Simulation summary

ωB97M(2)//PBE0-D3(BJ) gives the gas-phase reaction P(OMe)3 → PH(OMe)2 + HCHO (remark: not checked against measurements) an enthalpy of reaction at 298 K of 158.3 kJ/mol.
CCSD(T)//ωB97X-D3(BJ) predicts that the protolytic elimination of HCl from SiHCl₃ + H₂O₂ to form SiHCl₂OOH in the gas phase has a ΔH_rxn at 298 K of -8.1 kJ/mol.
r²SCAN+rVV10//PBE0-D3(BJ) predicts that the gas-phase reaction cyclo[CH(SiI3)CHCHCHCH] → cyclo[C(SiI2)CHCHCHCH] + HI (remark: not checked against measurements) has an enthalpy of reaction at 298 K of 251.8 kJ/mol.
PW6B95-D3(BJ)//ωB97X-D3(BJ) predicts that the vapor-phase conversion of Si(CH₃)₄ and AlH₃ into SiH(CH₃)₃ and AlH₂(CH₃) by exchange of ligands (remark: not checked against measurements) has a ΔH_rxn at 298 K of -0.1 kJ/mol.